Crystal; Space group; Method; Result
orthorhombic Zn₂(SeO₃)Cl₂; -; r²SCAN+D4; "lowest optical phonon frequency ω_opt(Γ) 13 1/cm; maximum zone-center phonon frequency with LO-TO splitting 837 1/cm"
Zn₃AlAsTe₃; #160; r²SCAN+rVV10; "lowest optical phonon frequency ω_opt(Γ) 55 1/cm; maximum zone-center phonon frequency with LO-TO splitting 367 1/cm"
holmium oxychloride; #129; r²SCAN+D4; "lowest optical phonon frequency ω_opt(Γ) 100 1/cm; maximum zone-center phonon frequency with LO-TO splitting 590 1/cm; minimum eigenvalue of the static dielectric tensor 10.35"
LuSeCl; #59; r²SCAN+D4; "lowest optical phonon frequency ω_opt(Γ) 56 1/cm; maximum zone-center phonon frequency with LO-TO splitting 256 1/cm"
lithium cyanamide; #139; r²SCAN+D4; "lowest optical phonon frequency ω_opt(Γ) 292 1/cm; maximum zone-center phonon frequency with LO-TO splitting 2221 1/cm"
Rb₂Te₉; #5; r²SCAN+rVV10; "lowest optical phonon frequency ω_opt(Γ) 23 1/cm; maximum zone-center phonon frequency with LO-TO splitting 156 1/cm"
LiPF6; P21/c; r²SCAN+rVV10; "lowest optical phonon frequency ω_opt(Γ) 39 1/cm; maximum zone-center phonon frequency with LO-TO splitting 955 1/cm"
Zn₂PI; #122; r²SCAN+rVV10; "lowest optical phonon frequency ω_opt(Γ) 50 1/cm; maximum zone-center phonon frequency with LO-TO splitting 428 1/cm; mean polar phonon frequency 91 1/cm"
KI₂Cl; #10; r²SCAN+rVV10; "lowest optical phonon frequency ω_opt(Γ) 40 1/cm; maximum zone-center phonon frequency with LO-TO splitting 203 1/cm"
lithium perchlorate; #62; lattice dynamics at Γ (perturbation theory in HSE06, with r²SCAN's k-mesh correction); "lowest optical phonon frequency ω_opt(Γ) -132 1/cm; highest zone-centre vibrational wavenumber excluding the longitudinal-optical (LO) shift 1232 1/cm"
Rb2MoSe4; P21/m; r²SCAN+rVV10; "lowest optical phonon frequency ω_opt(Γ) 32 1/cm; maximum zone-center phonon frequency with LO-TO splitting 365 1/cm"
thenardite (Na2SO4); Fddd; r²SCAN+rVV10; "lowest optical phonon frequency ω_opt(Γ) 85 1/cm; maximum zone-center phonon frequency with LO-TO splitting 1204 1/cm"
Li₅Sr; #191; DFT-PBEsol; "lowest optical phonon frequency ω_opt(Γ) 79 1/cm; highest zone-centre vibrational wavenumber excluding the longitudinal-optical (LO) shift 351 1/cm; frequency ω for in-phase motion of strontium and its periodic copies 68 1/cm"
rhombohedral K2LiAlF6; R-3m; r²SCAN+rVV10; "lowest optical phonon frequency ω_opt(Γ) 75 1/cm; maximum zone-center phonon frequency with LO-TO splitting 701 1/cm"
Li₂P₂S₆; #12; r²SCAN+D4; "lowest optical phonon frequency ω_opt(Γ) 16 1/cm; maximum zone-center phonon frequency with LO-TO splitting 674 1/cm; minimum eigenvalue of the static dielectric tensor 5.72"
TlTaI₂Cl₆; #2; r²SCAN+rVV10; "lowest optical phonon frequency ω_opt(Γ) 13 1/cm; maximum zone-center phonon frequency with LO-TO splitting 379 1/cm"